{"formula": "MnZnCl2", "sg": "C2/m", "xc": "WC", "largest local magnetic moment (spin contribution) [μ_B]": 4.245}